DFT results

- gas-phase dissociative electron attachment e⁻ + Ni(OH)(Me-amd) → Ni(Me-amd) + OH⁻, Me-amd: N,N'-dimethylacetamidinato: r²SCAN-D4//ωB97X-D3(BJ) (remark: not checked against measurements) thermochemical threshold energy at 0 K 2.50 eV
- gas-phase dissociative electron attachment e⁻ + GaH(OMe) → Ga(OMe) + H⁻: ωB97M-V//ωB97X-D3(BJ) (remark: not checked against measurements) thermochemical threshold energy at 0 K 0.22 eV
- gas-phase dissociative electron attachment e⁻ + SeH(OEt) → Se(OEt) + H⁻: B2GP-PLYP-D3(BJ)//ωB97X-D3(BJ) (remark: not checked against measurements) thermochemical threshold energy at 0 K 2.35 eV
- dissociative electron attachment to gas-phase SiHFClI yielding SiHClI⁻ + F: ωB97M-V//ωB97X-D3(BJ) (remark: not checked against measurements) thermochemical threshold energy at 0 K 3.82 eV